CoSi2 (space group Fm-3m, no. 225), Cd dopant on a Co site by optB86b-vdW on r²SCAN geometries (remark: not checked against measurements) -> Cd impurity formation energy, referenced to bulk Cd and bulk Co 3.89 eV
NbN (space group P-6m2), Pd migration by the vacancy mechanism, on Nb's site, paired with a vacancy of Nb by RPBE on r²SCAN geometries (remark: the same calculation in r2SCAN missed its lab check) -> diffusion activation energy at constant vacancy concentration 1.91 eV
cubic Y2O3 (space group Ia-3, no. 206), oxygen–yttrium divacancy (V_O–V_Y), charge 0, spin 1/2, on the Y site with 6 O at a mean 2.28 Å, about C1 symmetry, nucleus: O with 4 Y at 2.28 to 2.32 Å, 2.81 Å from the atom with the most spin by r²SCAN on HSE06 geometries (remark: this charge is never the stable one) -> ¹⁷O C_Q 1.19 MHz, atomic spin population (Voronoi partitioning) 0.083 electrons
non-crystalline ZrSiO4, one H2 molecule, guest stationary in the most stable position of one cell, its centre 2.79 Å from the nearest atom of the empty glass, nearest guest–host pair H–O at 2.47 Å by r²SCAN+rVV10 (remark: a learned potential made the glass) -> maximum guest harmonic frequency in the frozen-host approximation 4350 cm-1, harmonic vibrational frequency of the guest's 2nd highest mode with the glass atoms frozen 360 cm-1, 3rd highest guest harmonic frequency in the frozen-host approximation 290 cm-1, 4th highest harmonic frequency of the guest (host atoms fixed) 240 cm-1, 5th highest harmonic frequency of the guest (host atoms fixed) 180 cm-1, 6th highest harmonic frequency of the guest (host atoms fixed) 150 cm-1
4H-SiC (space group P63mc, no. 186), C–P complex (C_Si–P_Si), Si(k) and Si(k) sites, total magnetization 1 μ_B (q = 0) and 0 μ_B (q = -1) by DD-r²SCAN (remark: one charge is never the lowest (negative U)) -> mass-weighted lattice relaxation ΔQ between the 0 and -1 charge states 1.28 amu^½ Å, largest single-atom relaxation between charge states 0 and -1 0.30 Å
the reaction SiH3CH3* → SiH2CH3* + H* on Si-terminated Mo3Si(110) precovered with 11.1 C per nm², 1.35 nm² cell by harmonic transition-state theory on rev-vdW-DF2 (remark: this method missed its lab check on clean surfaces' barriers; the layer has a lower arrangement that the search missed; the surface itself rearranges; counts from the reactant's rearranged layer; may include a further rebuilding of the surface; any barrier to entering the layer is left out) -> log10 of the reactive sticking probability at 300 °C, assuming no blocking by the layer -4.2
rock salt Al0.75Sc0.25N with Mg on 8.33% of the cation sites and Zr on 8.33% of the cation sites, stress-free, one quasi-random Al28Sc12Zr4Mg4N48 cell by r²SCAN (remark: not checked against measurements) -> lattice constant a 4.257 Å
amorphous InGaZnO4, O atom (neighbours Ga at 1.86 Å (which has 4 O), Ga at 1.88 Å (4 O), Zn at 2.00 Å (3 O); 3.09 Å from the defect) at an O vacancy holding one H (charge 0; as H on metal; the missing O was bonded to 1 Ga and 2 Zn; nearest metals Zn at 1.8 Å, Ga at 1.9 Å, Zn at 2.0 Å, Zn at 2.7 Å and Zn at 3.3 Å) by LAK on r²SCAN geometries (remark: a learned potential made the glass; it may ionize in a larger cell; this form is never the stable one in HSE06) -> spin-up minus spin-down s-electron count in the atomic PAW sphere 0.004 electrons, p-projected spin density integrated over the atomic PAW sphere 0.040 electrons
monoclinic HfO2, Ca–Cu complex (Ca_Hf–Cu_i), charge -3, atom: Cu with 4 O at 1.97 to 2.42 Å, 4 Hf at 2.56 to 2.81 Å and 1 Ca at 2.58 Å, part of the defect by r²SCAN ΔSCF (remark: such values missed their lab check, which had only other elements) -> Cu 2p core-level binding energy shift relative to substitutional Cu on the Hf site in charge state -3 1.83 eV, initial-state component of the Cu 2p XPS chemical shift, referenced to copper substituting for hafnium in the -3 charge state 2.42 eV, final-state screening term in ΔE_B(Cu 2p) relative to Cu_Hf(q = -3) -0.59 eV
short-circuited capacitor of tetragonal P4mm PbZr0.5Ti0.5O3(001) with Ni-terminated NiAl(001) electrodes, 17 cation planes thick, ending in (Zr,Ti)O2, ordered alloy, CsCl-type NiAl strained to fit the film, abrupt single-domain model, planes counted from the interface that the polarization points away from by r²SCAN+rVV10 (remark: not checked against measurements) -> DOS at the Fermi level in cation layer 1 0.033 per eV per cation, DOS at the Fermi level in cation layer 2 0.0020 per eV per cation, DOS at the Fermi level in cation layer 3 0.0011 per eV per cation, DOS at the Fermi level in cation layer 4 7.8e-05 per eV per cation, DOS at the Fermi level in cation layer 5 4e-05 per eV per cation, DOS at the Fermi level in cation layer 6 4.7e-06 per eV per cation
(Ca, Zr)-codoped w-AlN with Ca on 8.33% and Zr on 8.33% of cation sites, (0001) epitaxial film, +3% biaxial strain, alloy modeled by one Al40Ca4Zr4N48 SQS, polarization reversal of 48 formula units along the lowest path found without constraints by GGA-PBEsol (remark: not checked against measurements) -> polarization switching barrier 55.7 meV per formula unit
a-Ga-Zn-O (cation ratio Ga:Zn = 2:1), Ga atom (neighbours O at 1.81, 1.84 and 1.91 Å; H at 1.54 Å; nearest metal Zn at 3.03 Å; 1.54 Å from the defect) at an O vacancy holding one H (charge +1; as H on metal; the missing O was bonded to 2 Ga and 1 Zn; nearest metals Ga at 2.1 Å, Zn at 2.4 Å, Ga at 2.5 Å, Ga at 2.6 Å and Zn at 3.2 Å) by HSE06 on r²SCAN geometries (remark: such values missed their lab check; a learned potential made the glass) -> ⁷¹Ga quadrupolar coupling constant C_Q 27.4 MHz, EFG tensor asymmetry 0.45
first transition state in the aqueous cleavage of the Ge-O bond of Ge(OH)3-OSiH3 (a cluster model of SiGe's oxide) by HF, 6 further explicit waters, etchant at 1 mol/L, associative path; at this point: Ge-F forms by ωB97M-V/SMD//B3LYP-D4 -> Wiberg index of the scissile Ge–O bond to the leaving group 0.71, intrinsic atomic orbital partial charge on the central germanium atom 1.76 e, IAO partial charge of the leaving oxygen atom -0.99 e, WBI(Ge–F, forming) 0.12
Fe (space group Im-3m, no. 229), (100) cleavage through a layer of substitutional Sn on Fe sites, 1 Sn per 4 primitive in-plane unit cells (planar density 3.22 × 10¹⁴ cm⁻²), electrically neutral cell, fracture plane between layers initially 1.39 Å apart by GGA-PBEsol -> maximum atomic moment m_max at a rigid cleavage opening of 2.2 Å 2.91 μ_B, largest local moment μ_max in the unrelaxed, widely separated halves 2.89 μ_B
WSi2, ledge along [001] on the (110)-oriented surface, C11b structure, no reconstruction, single-height steps on vicinal (320) with 11.3 Å wide terraces by GGA-PBEsol (remark: such dipoles came out smaller than the few measured ones) -> step dipole per period along the edge (positive values lower the work function) -0.396 D
gaseous C7H20BNSi (SMILES [BH3-][N+]1([Si](C)(C)C)CCCC1), from the P21/c polymorph, 4 formula units per primitive cell by rev-vdW-DF2 -> dipole moment magnitude 4.54 D, lowest vibrational frequency in the harmonic approximation 64 cm-1, mean B–N bond distance 1.648 Å, mean Si–C bond distance 1.873 Å, mean Si–N bond distance 1.840 Å